Within DFT (r2SCAN), a Ga atom (bonded to 4 O; 3.94 Å from the defect) at an O vacancy holding two H (charge 0; as two H on metals; the missing O was bonded to 1 Ga and 2 Zn; nearest metals Ga at 1.8 Å, Zn at 2.0 Å, Zn at 2.8 Å, In at 2.9 Å and Ga at 3.7 Å) in amorphous InGaZnO4 of low density (4.75 g/cm³) (remark: such values missed their lab check; a learned potential made the glass) is found to have a quadrupole coupling C_Q of ⁷¹Ga of 29.7 MHz and a field-gradient asymmetry η of 0.41.
A Ga atom (bonded to 4 O; 2.74 Å from the defect) at an O vacancy holding one H (charge +1; as H on metal; the missing O was bonded to 1 In and 2 Ga; nearest metals In at 1.9 Å, Ga at 2.4 Å, Ga at 2.7 Å, Zn at 3.2 Å and Zn at 3.3 Å) in a-In–Ga–Zn–O with cation ratio In:Ga:Zn = 2:1:1 was studied in DFT (r2SCAN) (remark: such values missed their lab check; a learned potential made the glass; the sign means little, as η is near 1), where its quadrupole coupling C_Q of ⁷¹Ga equals 18.8 MHz and its field-gradient asymmetry η equals 0.93.
Within HSE06 on r2SCAN geometries, a Ga atom (neighbours O at 1.94, 1.99, 1.99, 2.11 and 2.13 Å; H at 1.71 Å; nearest metal Ga at 2.87 Å; 1.71 Å from the defect) at an O vacancy holding two H (charge 0; as two H on metals; the missing O was bonded to 2 In and 1 Ga; nearest metals In at 1.8 Å, Ga at 2.1 Å, In at 2.4 Å, Ga at 3.1 Å and Zn at 3.4 Å) in a-In–Ga–Zn–O with cation ratio In:Ga:Zn = 3:1:2 (remark: such values missed their lab check; a learned potential made the glass; includes a lasting rearrangement of the glass; the sign means little, as η is near 1) is found to have a quadrupole coupling C_Q of ⁷¹Ga of 9.7 MHz and a field-gradient asymmetry η of 0.96.
A Ga atom (bonded to 4 O; 3.01 Å from the defect) at interstitial H (charge -1; as H on metal; nearest metals In at 1.9 Å, In at 2.0 Å, Ga at 2.8 Å, Ga at 3.0 Å and In at 3.3 Å) in a-In–Ga–Zn–O with cation ratio In:Ga:Zn = 2:2:1 was studied in HSE06 on r2SCAN geometries (remark: such values missed their lab check; a learned potential made the glass; usually not the lowest form at this charge), where its quadrupole coupling C_Q of ⁷¹Ga equals 14.8 MHz.